Crystal & Case & Functional & Remark & ΔE$_{B}$(O 1s, initial state) with respect to the pristine-film O average [eV] & Initial-state ΔBE(O 1s) vs. the same atom without the defect [eV] \\
\hline
low-density amorphous InGaZnO$_{4}$ (5.24 g/cm³) & O atom (bonded to 1 In and 2 Ga; 3.82 Å from the defect) at an O vacancy (charge +2; the missing O was bonded to 2 Ga and 1 Zn; nearest metals Zn at 1.7 Å, Ga at 2.6 Å, Ga at 2.8 Å, Ga at 3.6 Å and Ga at 3.7 Å) & r2SCAN & not checked against measurements; a learned potential made the glass; includes a lasting rearrangement of the glass; without the cell's charged background, about 0.2 eV higher per unit of positive charge; with the core hole its sign may differ & 0.00 & -0.17 \\
amorphous Ga-Zn-O with Ga:Zn = 1:5 & O atom (bonded to 1 Ga and 3 Zn; 2.67 Å from the defect) at an O vacancy holding one H (charge +1; as H on metal; the missing O was bonded to 1 Ga and 2 Zn; nearest metals Ga at 1.9 Å, Zn at 2.0 Å, Zn at 2.6 Å, Zn at 2.8 Å and Zn at 2.9 Å) & r2SCAN & not checked against measurements; a learned potential made the glass; includes a lasting rearrangement of the glass; without the cell's charged background, about 0.2 eV higher per unit of positive charge; with the core hole its sign may differ & 0.77 & 0.20 \\
amorphous In-Ga-O with In:Ga = 3:1 & O atom (bonded to 3 In and 1 Ga; 2.90 Å from the defect) at interstitial H (charge -1; as a hydroxyl; nearest metals Ga at 2.4 Å, Ga at 2.5 Å, In at 2.7 Å, Ga at 2.8 Å and In at 3.0 Å) & r2SCAN & not checked against measurements; a learned potential made the glass; it may ionize in a larger cell; metals trap two of the electrons, and in HSE06 such forms are almost never as stable as charge +1; includes a lasting rearrangement of the glass; without the cell's charged background, about 0.2 eV higher per unit of positive charge; with the core hole its sign may differ & 0.02 & -0.27 \\
amorphous 5:1:3 indium-gallium-zinc oxide & O atom (bonded to 3 In and 1 Zn; 2.57 Å from the defect) at an O vacancy (charge +2; the missing O was bonded to 3 In and 1 Ga; nearest metals In at 2.3 Å, In at 2.3 Å, Ga at 2.5 Å, In at 2.6 Å and In at 3.4 Å) & r2SCAN & not checked against measurements; a learned potential made the glass; without the cell's charged background, about 0.2 eV higher per unit of positive charge; with the core hole its sign may differ & 0.18 & 0.25 \\